Simulation summary

NiCp2 adsorbed on hydroxylated α-Al2O3(0001), with 15.3 bridging OH per nm², 0.73 intact molecules per nm² by r2SCAN+rVV10 → surface deformation energy 0.02 eV, ΔE_def of the adsorbate 0.01 eV, interaction term of the adsorption energy, with adsorbate and surface in their deformed geometries -0.78 eV, Ec^nl contribution to E_ads -0.43 eV
α-cristobalite SiO2(101) with 2.4 OSiMe3 and 2.4 OH per nm², O atom (in C3H6O; bonded to C, and to Si of the surface) of reacted acetone (turned into C4H9O (with CH3 from the slab, on Si)), coverage 0.61 per nm² by r2SCAN on r2SCAN+rVV10 geometries (remark: one of several forms of this termination; other products may be lower) → ground-state Bader charge of O -1.41 e, Bader atomic charge q(O) in the core-hole final state, hole charge counted -0.80 e, increase in the adsorbate's Bader electron population with the core hole (an overestimate of the charge transfer) 0.33
Co-doped tetragonal (P42/nmc) Hf0.5Zr0.5O2 with Co on 6.25% of cation sites and compensating vacancies on 3.12% of O sites, unstressed, disorder represented by a single Hf15Zr15Co2O62 quasirandom cell by PBEsol (remark: not checked against measurements) → average high-frequency dielectric constant ε∞ 5.39
monoclinic HfO2 (P21/c), interstitial O, charge -1, spin 1/2, about C1 symmetry by r2SCAN on HSE06 geometries (remark: this charge is never the stable one) → combined contribution of all hafnium atoms to the net spin magnetisation -0.04 electrons, combined contribution of all oxygen atoms to the net spin magnetisation 1.04 electrons
the reaction star-C4* → CCC* + C* on Al-terminated Al3Ta(110), star-C4: three bare carbon atoms around a fourth by r2SCAN+rVV10//rev-vdW-DF2 (remark: not checked against measurements) → reaction energy relative to isolated adsorbed species, without coadsorbate interactions -0.53 eV
a-InGaZnO4 obtained at a quenching rate of 3 K ps⁻¹, In atom (with a share of the trapped electrons; neighbours O at 2.19, 2.31, 2.32 and 2.33 Å; nearest metal In at 2.95 Å; 4.58 Å from the defect) at interstitial H (charge -1; as a hydroxyl; nearest metals In at 2.5 Å, Zn at 2.6 Å, In at 2.6 Å, Ga at 2.8 Å and Zn at 2.8 Å) by LAK ΔSCF on r2SCAN geometries (remark: not checked against measurements; a learned potential made the glass; it may ionize in a larger cell; metals trap two of the electrons, and in HSE06 such forms are almost never as stable as charge +1; without the cell's charged background, about 0.2 eV higher per unit of positive charge) → ΔEB(In 3d) with respect to the pristine-film In average -0.27 eV
clean Ru(0001), band of the in-plane vibration of H bonded to three Ru (2 modes per cell) at the reacting site before the step Br* + H* → HBr (earlier: HBr dissociates at a bond to H), cell area 1.0 nm² by r2SCAN+rVV10 (remark: such values missed their lab check in r2SCAN+rVV10) → harmonic band position averaged over modes with intensities as weights 802 cm⁻¹, ω_harm (D in place of H) 567 cm⁻¹
brookite TiO2 with 2 Lu for Ti and 1 O vacancy in 16 formula units, lowest arrangement found, stress-free by HSE06 on r2SCAN+rVV10 geometries (remark: the same calculation in r2SCAN+rVV10 missed its lab check; the rutile cell can't hold a distortion that may lower it; these methods wrongly put other TiO2 phases below rutile; the brookite cell's phonons weren't tested) → energy with the rutile phase taken as zero -48.3 meV per formula unit
amorphous Si4O5N2, reaction Si-O + HF → Si-F + H-O of one molecule with one Si-O bond, at one 1.65 Å bond picked for a low product, with the attacked Si bonded to 2 O and 2 N, and the leaving O to 2 Si at an angle of 91° to the bond by r2SCAN+rVV10 (remark: this method missed its lab check on reaction energies; a learned potential made the glass; the attacked bond doesn't fully break) → ΔEr with respect to the isolated gas molecule and the empty glass host (exothermic if < 0) -1.60 eV
Si(nPr)Cl3 adsorbed on TiN(111), with a full layer of O in the places of the next N, and H on one O in three, 1.08 intact molecules per nm² by r2SCAN+rVV10 (remark: an idealized termination) → total Bader charge summed over the adsorbate atoms, net of nuclear charge 0.03 e, adsorption-induced work function change 0.28 eV
β-Ga2O3 (C2/m), Mg on Ga's site, charge -1, on the Ga site with 6 O at 1.94 to 2.07 Å, atom: Ga with 6 O at 1.90 to 2.11 Å, 3.0 Å from the defect by PBEsol ΔSCF on r2SCAN geometries (remark: such values missed their lab check, which had only other elements) → Ga 2p BE shift referenced to the same crystallographic site in the pristine host -0.47 eV, Ga 2p core-level binding energy shift relative to the average over Ga sites in the perfect crystal -0.54 eV
otherwise H-covered Si(001)-2×1, reaction GeCl2(g) → GeCl2* (addition to dangling bonds; the Ge atom bridges the two sites) at the two atoms of one dimer (bare Si and bare Si), 2.36 nm² cell by transition-state theory on HSE06-D3(BJ)//r2SCAN+rVV10 with a ωB97M-V cluster correction (remark: r2SCAN+rVV10 missed its lab check on barriers; a barrierless path may exist; a lower path may exist) → log10 of the reaction rate per free site in s⁻¹ from the gas at 1 Torr and 1000 °C 4.1, log10 of the rate constant in s⁻¹ from the adsorbed state at 400 °C 1.0, log10 of the rate constant in s⁻¹ from the adsorbed state at 600 °C 3.7, log10 of the rate constant in s⁻¹ from the adsorbed state at 800 °C 5.4, log10 of the rate constant in s⁻¹ from the adsorbed state at 1000 °C 6.5